Calculations on the F-43m GaSb host with germanium incorporated at 3.12% of the gallium lattice positions (5.5×10²⁰ cm⁻³) (periodic array of neutral dopants, at the undoped r2SCAN+rVV10 lattice, no spin-orbit coupling) with TASK on r²SCAN geometries (remark: not checked against measurements) yield an energy separation of the L valley from the lowest conduction band minimum in the undoped crystal of 0.225 eV, a dopant-induced change in the L-valley offset from the conduction band edge of 0.012 eV, a conduction valley offset ΔE$_{Δ}$ from the band edge at k/k$_{X}$ = 0.81 in the undoped crystal of 0.684 eV and a (E$_{Δ}$ − E$_{c}$)_doped − (E$_{Δ}$ − E$_{c}$)_undoped for the conduction valley at k = 0.81 ΓX of 0.044 eV.

Calculations on GaP (F-43m) with C on 3.12% of the Ga sites (7.7×10²⁰ cm⁻³) (periodic array of neutral dopants, at the undoped r2SCAN lattice, no spin-orbit coupling) with DFT (r2SCAN) (remark: not checked against measurements) yield an energy separation of the L valley from the lowest conduction band minimum in the undoped crystal of 0.184 eV, a conduction band energy at the Γ point with respect to the CBM in the pristine host of 0.486 eV and a doping-induced change in the conduction valley offset E$_{Γ}$ − E$_{c}$ of 0.050 eV.

Calculations on the F-43m GaAs host with chlorine incorporated at 3.12% of the arsenic lattice positions (6.9×10²⁰ cm⁻³) (periodic array of neutral dopants, at the undoped r2SCAN lattice, site symmetry mm2, no spin-orbit coupling) with TASK on r²SCAN geometries (remark: not checked against measurements) yield an energy separation of the L valley from the lowest conduction band minimum in the undoped crystal of 0.337 eV and a dopant-induced change in the L-valley offset from the conduction band edge of -0.091 eV.

With LAK on r²SCAN geometries, we obtain for the F-43m SiGe host with cadmium incorporated at 3.12% of the silicon lattice positions (7.3×10²⁰ cm⁻³) (ordered alloy, periodic array of neutral dopants, at the undoped r2SCAN lattice, no spin-orbit coupling) (remark: not checked against measurements; its carriers are neither clearly free nor bound) an energy separation of the L valley from the lowest conduction band minimum in the undoped crystal of 0.451 eV and a dopant-induced change in the L-valley offset from the conduction band edge of 0.018 eV.